With r²SCAN, we obtain for NaAg2SbO4 (space group P4122) a formation energy from the elements of -1.15 eV atom⁻¹.

With r²SCAN, we obtain for GeSi7 (space group P-43m, No. 215) a formation energy from the elements of 0.00 eV atom⁻¹.

With r²SCAN, we obtain for Ni2Pd4GaSi5 (space group Pmc21, No. 26) a formation energy from the elements of -0.50 eV atom⁻¹.

With r2SCAN+rVV10, we obtain for CsTi6Sb8 (space group P6/mmm, No. 191) a formation energy from the elements of -0.53 eV atom⁻¹.

Calculations on MgHfZr2N4 (space group I4/mmm, No. 139) with r²SCAN yield a formation energy from the elements of -1.80 eV atom⁻¹.

Calculations on Ni3Al2Te (space group R-3m, No. 166) with r²SCAN yield a formation energy from the elements of -0.42 eV atom⁻¹.

Calculations on MgInO(PO4) (space group Pnnm, No. 58) with r2SCAN+rVV10 yield a formation energy from the elements of -2.43 eV atom⁻¹.

Calculations on ZnGa2SiAs4 (space group I-42m) with HSE yield a formation energy from the elements of -0.36 eV atom⁻¹.

Calculations on Cs3YIr2Te6 (space group C2/m, No. 12) with r²SCAN yield a formation energy from the elements of -0.85 eV atom⁻¹.

With r²SCAN, we obtain for RaPd2Sn (space group Pmmn, No. 59) a formation energy from the elements of -0.70 eV atom⁻¹.

With r2SCAN+U, we obtain for LiCuO2 (space group C2/c) a formation energy from the elements of -1.24 eV atom⁻¹.

Calculations on Pb2Sc4N3 (space group P-3m1, No. 164) with r²SCAN yield a formation energy from the elements of -1.48 eV atom⁻¹.

Calculations on Rb3Ba4Ca8Si5As2 (space group P4/mmm, No. 123) with r2SCAN+rVV10 yield a formation energy from the elements of -0.63 eV atom⁻¹.

Calculations on Ca2PbF6 (space group Pnma) with r2SCAN+rVV10 yield a formation energy from the elements of -3.69 eV atom⁻¹.

Calculations on Li2Ba3Cu2MgGe2SiS12 (space group P1, No. 1) with r²SCAN yield a formation energy from the elements of -1.29 eV atom⁻¹.

With r²SCAN, we obtain for MnTiN2 (space group P4/mmm, No. 123) a formation energy from the elements of -1.26 eV atom⁻¹.

Calculations on ScGe3Nb10S20 (space group C2/m, No. 12) with r²SCAN yield a formation energy from the elements of -1.18 eV atom⁻¹.

Calculations on Sr8Ti7SiO24 (space group Pm-3m, No. 221) with r²SCAN yield a formation energy from the elements of -3.40 eV atom⁻¹.

With r²SCAN, we obtain for GdY2Sc2ZrO12 (space group P1, No. 1) a formation energy from the elements of -3.20 eV atom⁻¹.

Calculations on SrSn2As2 (space group R-3m, No. 166) with rev-vdW-DF2 yield a formation energy from the elements of -0.60 eV atom⁻¹.

Calculations on Hf6Zr2Si7S3 (space group Cmcm, No. 63) with r²SCAN yield a formation energy from the elements of -1.09 eV atom⁻¹.

Calculations on MgGa4As2S4 (space group I-42d, No. 122) with r2SCAN+rVV10 yield a formation energy from the elements of -0.80 eV atom⁻¹.

Calculations on AcHf2N3 (space group P-3m1, No. 164) with GGA-PBEsol yield a formation energy from the elements of -1.64 eV atom⁻¹.

Calculations on KIrGe (space group P4/nmm) with r²SCAN yield a formation energy from the elements of -0.38 eV atom⁻¹.